First-principles data

At the rev-vdW-DF2 level, an ordered monolayer of the carboxylic acid C13H26O2 (R-COOH → RCOO* + ½ H2, R = dodecyl) on adsorbate-free Ir(111) surface (molecular coverage 4.49 nm⁻², 2 per periodic cell) (remark: not checked against measurements) shows a substrate workfunction (WF) before SAM deposition of 5.78 eV.